Calculations on a Zn atom (with a share of the trapped electrons; neighbours O at 1.98, 2.00 and 2.04 Å; nearest metal In at 2.58 Å; 2.99 Å from the defect) at interstitial H (charge -1; as a hydroxyl; nearest metals In at 2.5 Å, In at 2.6 Å, In at 2.6 Å, Ga at 2.7 Å and Zn at 3.0 Å) in amorphous oxide with a metal composition of In:Ga:Zn = 5:1:3 with HSE06 on r²SCAN geometries (remark: such values missed their lab check; a learned potential made the glass; it may ionize in a larger cell; metals trap two of the electrons, and in HSE06 such forms are almost never as stable as charge +1; the sign means little, as η is near 1) yield a zinc-67 quadrupolar coupling C_Q of -11.8 MHz and a quadrupolar asymmetry of 0.98.
Calculations on a Zn atom (bonded to 4 O; 3.19 Å from the defect) (the lower in coupling of 2 such) at interstitial H (charge -1; as a hydroxyl; nearest metals Zn at 2.4 Å, Zn at 2.7 Å, Zn at 2.7 Å, In at 2.8 Å and In at 2.9 Å) in In-Zn-O in the amorphous phase (In:Zn at. ratio 1:3) with LAK on r²SCAN geometries (remark: such values missed their lab check; a learned potential made the glass; it may ionize in a larger cell; metals trap two of the electrons, and in HSE06 such forms are almost never as stable as charge +1; includes a lasting rearrangement of the glass) yield a zinc-67 quadrupolar coupling C_Q of 12.3 MHz.
Calculations on a Zn atom (with a share of the trapped electrons; neighbours O at 1.95 and 1.97 Å; H at 1.61 Å; nearest metal In at 2.63 Å; 1.61 Å from the defect) at an O vacancy holding one H (charge -1; as H on metal; the missing O was bonded to 2 In and 2 Zn; nearest metals Zn at 1.8 Å, Zn at 2.0 Å, In at 2.1 Å, In at 2.6 Å and Zn at 3.8 Å) in amorphous form of InGaZnO4 with HSE06 on r²SCAN geometries (remark: such values missed their lab check; a learned potential made the glass; it may ionize in a larger cell; metals trap two of the electrons, and in HSE06 such forms are almost never as stable as charge +1) yield a zinc-67 quadrupolar coupling C_Q of 29.3 MHz and a quadrupolar asymmetry of 0.35.
Calculations on a Zn atom (bonded to 4 O; 3.38 Å from the defect) at interstitial H (charge -1; as a hydroxyl; nearest metals Zn at 2.3 Å, Zn at 2.5 Å, Zn at 2.8 Å, Zn at 3.0 Å and Zn at 3.4 Å) in Ga-Zn-O in the amorphous phase (Ga:Zn at. ratio 1:5) with HSE06 on r²SCAN geometries (remark: such values missed their lab check; a learned potential made the glass; metals trap two of the electrons, and in HSE06 such forms are almost never as stable as charge +1; includes a lasting rearrangement of the glass) yield a zinc-67 quadrupolar coupling C_Q of 46.7 MHz.
Calculations on a Zn atom (bonded to 3 O and 1 H; to 4 O without the defect; 1.74 Å from the defect) at an O vacancy holding one H (charge -1; as H on metal; the missing O was bonded to 1 In and 3 Zn; nearest metals Zn at 1.7 Å, Zn at 1.9 Å, Zn at 2.0 Å, In at 2.4 Å and Zn at 3.6 Å) in amorphous oxide with a metal composition of In:Ga:Zn = 1:1:4 with LAK on r²SCAN geometries (remark: such values missed their lab check; a learned potential made the glass; it may ionize in a larger cell; metals trap two of the electrons, and in HSE06 such forms are almost never as stable as charge +1; includes a lasting rearrangement of the glass) yield a zinc-67 quadrupolar coupling C_Q of -24.5 MHz.
With LAK on r²SCAN geometries, we obtain for a Zn atom (bonded to 3 O at 1.84 to 2.01 Å) in amorphous Ga-Zn oxide (Ga:Zn = 1:2) (defect-free, quenched sample 7) (remark: such values missed their lab check; a learned potential made the glass) a zinc-67 quadrupolar coupling C_Q of 53.8 MHz.
Calculations on a Zn atom (bonded to 4 O; 2.38 Å from the defect) at an O vacancy (charge 0; the missing O was bonded to 2 Ga and 1 Zn; nearest metals Ga at 1.4 Å, Ga at 1.6 Å, Zn at 2.4 Å, Ga at 3.1 Å and Ga at 3.3 Å) in Ga-Zn-O in the amorphous phase (Ga:Zn at. ratio 2:1) with LAK on r²SCAN geometries (remark: such values missed their lab check; a learned potential made the glass) yield a zinc-67 quadrupolar coupling C_Q of -26.4 MHz.
Calculations on a Zn atom (bonded to 4 O; 3.36 Å from the defect) at interstitial H (charge +1; as a hydroxyl; nearest metals Ga at 2.4 Å, Ga at 2.4 Å, Ga at 2.8 Å, Ga at 3.0 Å and Ga at 3.1 Å) in amorphous Ga-Zn oxide (Ga:Zn = 5:1) with LAK on r²SCAN geometries (remark: such values missed their lab check; a learned potential made the glass) yield a zinc-67 quadrupolar coupling C_Q of -16.9 MHz.